Computed values

compound, symmetry, system, functional, remark, result
hexagonal scandium zinc oxide (Sc3ZnO), "P63/m, no. 176", "carbon atom occupying an oxygen lattice site (CO), 1 in 6", hybrid DFT (HSE06), -, N(E) within ~0.4 eV of EF 0.568 states/eV per atom
Ga5AlAs3Sb3, Pm, "Ge substituting for Ga (site 3 of 5), 1 in 10", DFT-PBEsol, -, calculated energy gap between occupied and unoccupied states 0.000 eV
IrNiCu2, P4mm, -, MGGAC, -, N(E) within ~0.2 eV of EF 0.963 states/eV per atom; average Fermi velocity 2.842 10⁵ m/s
tetragonal intermetallic Zr4Mn, "I4/m, no. 87", "(100) surface, 11.7 Å film", hybrid DFT (HSE06), -, calculated band gap 0.00 eV
MgMn6Sn6, P6/mmm, "Si substituting for Sn (site 1 of 3), 16.7% Si", DFT-PBEsol, -, length of lattice vector a 5.310 Å; cell parameter along the c axis 8.547 Å; ⟨d⟩ from the doped site to its 6 NNs 2.514 Å; change in average atomic volume -4.682 %
intermetallic Ba2LaAg6, -, "(10-10)-oriented slab, about 7 Å thick ({11-20} on the underlying hexagonal axes), with Cd for the outermost Ag", hybrid DFT (HSE06), doubtful, N(E) within ~0.2 eV of EF 0.751 states/eV per atom
tetragonal intermetallic CaLa2CoBi, "P4/mmm, no. 123", "neutral bismuth self-interstitial (Bi_i), 30-atom cell, from the pure elements", hybrid DFT (HSE06), doubtful: it includes the strain energy of another functional's geometry, ΔEf 1.54 eV
tetragonal zirconium titanium palladium oxide (ZrTi2PdO), "I4/mcm, no. 140", "neutral zirconium-on-palladium antisite (ZrPd), 30-atom cell", hybrid DFT (HSE06), -, N(E) within ~0.4 eV of EF 0.640 states/eV per atom
monoclinic La6SbBi5, "C2/m, no. 12", "(010) surface, 20.8 Å film", HSE12s, doubtful: it includes the strain energy of another functional's geometry, surface formation energy 0.93 J m⁻²
orthorhombic BaTaNO2, "Imma, no. 74", -, DFT-PBEsol, -, atomic volume 13.7 Å³ per atom
brannerite-type zinc metavanadate, -, -, DFT-PBEsol, -, formation enthalpy -2.11 eV per atom
perovskite barium stannate, -, "magnesium atom occupying a tin lattice site (MgSn), 1 in 8", DFT (r2SCAN), -, length of lattice vector a 4.137 Å; ⟨d⟩ from the doped site to its 6 NNs 2.111 Å; change in average atomic volume 0.431 %
monoclinic intermetallic FeIr2, "C2/m, no. 12", "(100) surface, 18.6 Å film", hybrid DFT (HSE06), not the ground state, total magnetic moment per atom 1.31 μB per atom
monoclinic BaSr2Mn2Si4O14, "C2, no. 5", "neutral silicon vacancy (VSi) (site 2 of 2), 46-atom cell", DFT-PBEsol, -, total spin moment ms of the cell 12 μ_B; max. atomic spin moment ms 3.226 μ_B
Mg5Ag6Al, C2/m, "neutral Al-on-Ag antisite (next to 6 Ag, 1 Al and 7 Mg), 24-atom cell", DFT (LDA), -, N(E) within ~0.4 eV of EF 0.282 states/eV per atom
monoclinic tantalum vanadium sulfide (Ta3VS10), "Pm, no. 6", -, HSE06+D3, -, density ρ 3.863 g/cm3; average distance from each atom to its closest neighbor 2.206 Å; length of lattice vector a 6.164 Å; b-axis lattice constant 4.479 Å; cell parameter along the c axis 14.24 Å; conventional unit-cell parameter β 90.26 °
tetragonal lanthanum bismuth nitride (La7Bi3N2), "I4/mmm, no. 139", "neutral lanthanum vacancy (VLa) (site 3 of 3), 24-atom cell, from the pure elements", MACE-MPA-0 (machine-learned potential), -, ΔEf 1.13 eV
tetragonal intermetallic NbIr2, "I41/amd, no. 141", -, PET-OMat-S (machine-learned potential), -, formation enthalpy -0.56 eV per atom
orthorhombic Hg3STe2, "Cmc21, no. 36", "(010) surface, 11.5 Å film", HISS, -, calculated direct band gap 1.373 eV
tetragonal intermetallic MgAg5Zn, "P4/mmm, no. 123", "neutral silver-on-magnesium antisite (AgMg), 28-atom cell, from the pure elements", hybrid DFT (HSE06), doubtful: it includes the strain energy of another functional's geometry, ΔEf 0.55 eV
Mg4La2PtAg, Amm2, "(110) surface, 5.8 Å film", hybrid DFT (HSE06), -, calculated band gap 0.00 eV
triclinic intermetallic RhBi2, "P-1, no. 2", "(010) surface, 12.8 Å film", r²SCAN+SOC, -, N(E) within ~0.2 eV of EF 0.516 states/eV per atom
trigonal SbTeCl, "P3m1, no. 156", "isolated sheet, 2 layers", PBEsol+D3(BJ), -, hole effective mass mh* harmonically averaged over directions 1.166 m₀
triclinic manganese bismuth vanadium oxide (MnBiVO5), "P-1, no. 2", "tin atom occupying a vanadium lattice site (Sn_V), 1 in 4", r²SCAN+rVV10, -, total spin moment ms of the cell 1 μ_B; max. atomic spin moment ms 4.218 μ_B